Simulation summary

Q: What does r2SCAN give for Au2AgKSe2 (space group C2/m)?
A: The harmonic mean of the directional hole effective masses is 0.474 m0.

Task: estimate the LDA result for CdSrSbH (space group P3m1).
Answer: harmonic mean of the directional hole effective masses 0.194 m0

Q: What does r2SCAN give for RuInAgH6 (space group P312)?
A: The harmonic mean of the directional hole effective masses is 0.604 m0.

Task: estimate the rVV10 result for PtZr2S4Se2 (space group P3m1) (remark: doubtful: the gap is so narrow that the bands may be inverted).
Answer: harmonic mean of the directional hole effective masses 1.090 m0

Q: What does HSE06 give for Sn2Li2AgCsS4 (space group Cm) (remark: doubtful)?
A: The harmonic mean of the directional hole effective masses is 1.400 m0.

Q: What does N12-SX give for Na3RbCs2As2 (space group R-3m) (remark: doubtful)?
A: The harmonic mean of the directional hole effective masses is 1.851 m0.

Task: estimate the AM05 result for Zn3CdSe2Te2 (space group Cm).
Answer: harmonic mean of the directional hole effective masses 0.198 m0

Q: What does LDA+U give for BaHfP2O8 (space group P-3m1) (remark: doubtful)?
A: The harmonic mean of the directional hole effective masses is 1.924 m0.